Calculated properties

When the reaction Al(C2H5)(Cp)* → Al(Cp)* + C2H5* on Al/Ni-terminated NiAl(110) is calculated with rev-vdW-DF2 (remark: this method missed its lab check), the forward barrier E$_a$,fwd, referenced to the adsorbed reactant is 0.29 eV.
We ran r²SCAN+rVV10 on MoCl5 adsorbed on a full inhibitor layer of (dimethylamino)trimethylsilane (bound by SiMe3(NMe2) → SiC4H12N* + CH3*; 0.9 per nm²) on adsorbate-free amorphous Al$_2$O$_3$ (supercell area of 1.11 nm²) (remark: not checked against measurements; includes a rearrangement of the surface; one patch of a glass that a learned potential made) and found that its molecular adsorption energy (negative if bound) is -1.39 eV.
When F$_2$ adsorbed on hydroxylated α-cristobalite SiO$_2$(101) with 4.9 single Si–OH groups per nm² (adsorbed without dissociation, 0.61/nm²) is calculated with r²SCAN+rVV10 (remark: at best metastable, as a reacted form is lower in r2SCAN+rVV10), the surface deformation energy is 0.01 eV, the adsorbate contribution to the deformation energy is 0.00 eV, the interaction energy (E$_{int}$) of the distorted fragments, adsorbate and surface is -0.21 eV, the E$_{ads}$,nl (nonlocal dispersion part of the adsorption energy) is -0.09 eV, the zero-point energy change upon adsorption (ΔZPE) is 0.02 eV and the highest harmonic wavenumber of the adsorbate is 951 1/cm.
When an In atom (neighbours O at 2.12, 2.13, 2.18, 2.55 and 2.57 Å; H at 1.77 Å; nearest metal Ga at 3.31 Å; 1.77 Å from the defect) at an O vacancy holding one H (charge 0; as H on metal; the missing O was bonded to 1 In, 1 Ga and 2 Zn; nearest metals Ga at 1.8 Å, Zn at 2.1 Å, In at 2.4 Å, Zn at 2.5 Å and Ga at 3.5 Å) in InGaZnO$_4$ (amorphous, quench rate = 3 K/ps) is calculated with HSE06 on r²SCAN geometries (remark: not checked against measurements; a learned potential made the glass; it may ionize in a larger cell; this method's Ga and In couplings were 30 to 70% too small in two measured radicals; the isotropic part lacks core polarization; this form is never the stable one in HSE06), the ¹¹⁵In isotropic hyperfine coupling constant is 199 MHz, the principal ¹¹⁵In hyperfine coupling constant of least magnitude is 188 MHz, the ¹¹⁵In hyperfine interaction along the principal axis of second-strongest coupling is 190 MHz and the principal ¹¹⁵In hyperfine coupling constant of greatest magnitude is 218 MHz.